Li<sub>3</sub>Fe<sub>4</sub>As<sub>3</sub>P (P4mm) was studied in DFT (r2SCAN), where its ΔH<sub>f</sub> equals -0.42 eV atom⁻¹.
LaYNiS<sub>5</sub> (C2/m) (NM calculation) was studied in r²SCAN+rVV10, where its ΔH<sub>f</sub> equals -1.61 eV atom⁻¹.
VWN3 (Pca21) was studied in r²SCAN+rVV10, where its ΔH<sub>f</sub> equals -0.80 eV atom⁻¹.
BaHf<sub>5</sub>Sn<sub>3</sub> (I4/mmm) was studied in DFT (r2SCAN), where its ΔH<sub>f</sub> equals -0.30 eV atom⁻¹.
Mo<sub>3</sub>BN<sub>5</sub> (P-1) was studied in DFT (r2SCAN), where its ΔH<sub>f</sub> equals -0.69 eV atom⁻¹.
Within DFT (r2SCAN), YIn<sub>2</sub>N<sub>3</sub> (P6<sub>3</sub>/mcm) is found to have a ΔH<sub>f</sub> of -0.45 eV atom⁻¹.
Within DFT (r2SCAN), Cr<sub>2</sub>ZnGe (Cmcm) is found to have a ΔH<sub>f</sub> of -0.03 eV atom⁻¹.
Within hybrid DFT (HSE06), Sr<sub>3</sub>IrO<sub>5</sub> (C2/c) is found to have a ΔH<sub>f</sub> of -2.18 eV atom⁻¹.
Ta3Sb4 (C2/m) was studied in r²SCAN+rVV10, where its ΔH<sub>f</sub> equals -0.13 eV atom⁻¹.
Within DFT (r2SCAN), Al<sub>2</sub>Si (Cmcm) is found to have a ΔH<sub>f</sub> of 0.04 eV atom⁻¹.
Ba<sub>4</sub>CuN<sub>3</sub> (C2/m) was studied in DFT (r2SCAN), where its ΔH<sub>f</sub> equals -0.50 eV atom⁻¹.
Cd<sub>2</sub>TeS (I-42d) was studied in r²SCAN+rVV10, where its ΔH<sub>f</sub> equals -0.63 eV atom⁻¹.
Within DFT (r2SCAN), Li2Mg(CO3)2 (R-3) is found to have a ΔH<sub>f</sub> of -2.09 eV atom⁻¹.
ScCr2Zn (P4mm) was studied in DFT (r2SCAN), where its ΔH<sub>f</sub> equals -0.11 eV atom⁻¹.
NbNi3P3 (P21/m) was studied in r²SCAN+rVV10, where its ΔH<sub>f</sub> equals -0.52 eV atom⁻¹.
Within DFT (r2SCAN), Yb<sub>3</sub>Mg<sub>2</sub>Si<sub>3</sub> (Cmcm) is found to have a ΔH<sub>f</sub> of -0.52 eV atom⁻¹.
Within r²SCAN+U, Y<sub>2</sub>NiSiO<sub>6</sub> (Pnma) is found to have a ΔH<sub>f</sub> of -3.14 eV atom⁻¹.
Ga<sub>2</sub>SbAs<sub>3</sub> (Cmc2<sub>1</sub>) was studied in r²SCAN+rVV10, where its ΔH<sub>f</sub> equals -0.24 eV atom⁻¹.
Within DFT (r2SCAN), CaScCF (R-3m) is found to have a ΔH<sub>f</sub> of -1.58 eV atom⁻¹.
Nb3Mo2C (P21/m) was studied in DFT (r2SCAN), where its ΔH<sub>f</sub> equals -0.29 eV atom⁻¹.
NbFeNiAs (R3m) was studied in r²SCAN+rVV10, where its ΔH<sub>f</sub> equals 0.03 eV atom⁻¹.
In<sub>2</sub>WO<sub>3</sub> (Cmcm) was studied in DFT (r2SCAN), where its ΔH<sub>f</sub> equals -1.52 eV atom⁻¹.
Within r²SCAN+rVV10, Cu3InAlBi3 (P3m1) is found to have a ΔH<sub>f</sub> of 0.19 eV atom⁻¹.
ScVN<sub>2</sub> (Fd-3m) was studied in DFT (r2SCAN), where its ΔH<sub>f</sub> equals -1.69 eV atom⁻¹.